First-principles data

Within HSE06 ΔSCF on r2SCAN+rVV10 geometries, a C atom (in C8H12HfNO2; bonded to H, 2 C and Hf; one of 5 alike) of the adsorbed product of the step O-Hf(C5H5)(NMe2)2* + HCOOH → O-Hf(C5H5)(NMe2)(O2CH)* + HNMe2 (earlier: HfCp(NMe2)3 binds at O-H and loses NMe2 as HNMe2) on α-cristobalite SiO2(101) with 4.9 single silanols per nm² (coverage 0.61 per nm²) (remark: not checked against measurements; the product may have lower forms) is found to have a carbon 1s core-electron binding energy shift (ΔCEBE) relative to C bonded to H, 2 C and Hf in tris(dimethylamino)cyclopentadienyl hafnium vapor of 0.38 eV.